First-principles data

AM05 run on Fe, (0001) slab, approx. thickness 8 Å, Ni instead of the outermost Fe finished: D(E) averaged from about 0.2 eV below to about 0.2 eV above E_F = 0.986 states/eV per atom, spin polarization ratio near the Fermi energy = 0.33 %, maximum spin magnetic moment on a single atom = 2.231 μ_B
HSE12 run on monoclinic La₃In₂Ga₂(010) surface [No. 12], 6.2-Å-thick slab (remark: doubtful: it includes the strain energy of another functional's geometry) finished: surface energy per unit area = 0.98 J/m2
vdW-DF-cx run on tetragonal Ta₄NiPt [No. 97] finished: D(E) averaged from about 0.4 eV below to about 0.4 eV above E_F = 0.815 states/eV per atom, excess enthalpy over a mechanical mixture of I4/mcm Ta₂Ni and I4/mcm Ta₂Pt = -4.749 meV/atom
PBEsol run on tetragonal Rh₂CoSn(100) surface [No. 139], 8.0-Å-thick slab finished: work function φ = 4.72 eV
LDA run on cubic YGa₃(111) surface [No. 221], 12.2-Å-thick slab (remark: doubtful: it includes the strain energy of another functional's geometry) finished: surface energy per unit area = 1.15 J/m2
HISS run on HfZr2O [Pnna], neutral O vacancy, 32-atom cell finished: D(E) averaged from about 0.4 eV below to about 0.4 eV above E_F = 0.372 states/eV per atom
PET-OMAD-S (machine-learned potential) run on cubic NaSr₄B₃N₆ [No. 229] finished: G_Hill = 42.61 GPa, VRH Young's modulus = 106.9 GPa, C11 = 162.1 GPa, C12 = 27.81 GPa, C44 = 31.17 GPa, ν_H = 0.254
PBEsol run on tetragonal BaAu₂GeSn [No. 129], neutral V_{Ge}, 30 atoms per supercell, pure elements as reference finished: ΔE_f = 1.65 eV
PBEsol run on MgScIr₂Ga₂, (112̄0) slab, thickness ≈ 9 Å (remark: doubtful) finished: D(E) averaged from about 0.2 eV below to about 0.2 eV above E_F = 0.441 states/eV per atom
mBEEF run on SrMgO2 [P3121] finished: electron band mass = 0.43 mₑ
PBEsol run on cubic Cs₂TlRuF₆ [No. 225] finished: D(E) averaged from about 0.2 eV below to about 0.2 eV above E_F = 0.825 states/eV per atom, spin polarization ratio near the Fermi energy = -99.98 %, maximum spin magnetic moment on a single atom = 0.690 μ_B
r2SCAN run on cubic La₃Cu₃Sb₄ [No. 220], Ge_{Sb}, dopant: Ge, 12.5% finished: lattice parameter a = 9.855 angstrom, average nearest-neighbor distance at the 3-coordinate dopant site = 2.587 angstrom, ΔV/V (per-atom volumes) = -1.042 %